Simulation summary

clean (111) surface of Rh, reaction NH3 → NH2* + H* (dissociative adsorption), 0.99 nm² simulation cell / RPBE//r²SCAN+rVV10 (remark: r2SCAN+rVV10 missed its lab check on barriers; its electronic state is in doubt; r2SCAN+rVV10's magnetism here may be an artefact) / transition-state energy relative to the adsorbed state 1.53 eV / ΔE‡ measured from the infinitely separated reactants 0.95 eV / energy barrier of the reverse step 1.18 eV
HfZrO4 (space group Pc), Si on Hf's site next to a vacancy of O, polar orthorhombic phase, Hf and Zr in alternate (001) planes, charge -1, spin 1/2, on the O site with 2 Hf and 1 Zr at a mean 2.11 Å, about C1 symmetry, nucleus: Si with 2 O at 1.72 to 1.73 Å, part of the defect and with the most spin / PBEsol on HSE06 geometries (remark: the isotropic part lacks core polarization) / Si-29 contact hyperfine constant -519 MHz / axial component b of the ²⁹Si hyperfine tensor (A∥ = a + 2b) -48.4 MHz
clean InAs (110) facet, neutral S atom on As's site, 1.57 nm² simulation cell / r²SCAN+rVV10 / avg. S-host bond length (top atomic layer) 2.58 angstrom / mean S–host bond length d<sub>avg</sub> at a site in the second atomic layer 2.65 angstrom / average S–host bond length for S in the third atomic layer 2.67 angstrom / mean S-host bond length, fourth atomic layer 2.65 angstrom / d<sub>avg</sub> of the S–host bonds with S in atomic layer 6 2.66 angstrom
bare W(110) slab, reacted TiBr4 (split into Br2Ti (on W) and 2 × Br (on W)), at a coverage of 0.88/nm² / r²SCAN on r²SCAN+rVV10 geometries (remark: other products may be lower) / Φ_(surface+adsorbate) 4.29 eV